DFT results

hexagonal boron nitride, interstitial hydrogen complexed with a magnesium-for-boron substitution, at the measured lattice, charge -1, spin 1/2, about Cs symmetry
functional: r2SCAN on HSE06 geometries
remark: this charge is never the stable one
total boron spin population: 0.62 electrons
total hydrogen spin population: 0.00 electrons
total magnesium spin population: 0.17 electrons
total nitrogen spin population: 0.20 electrons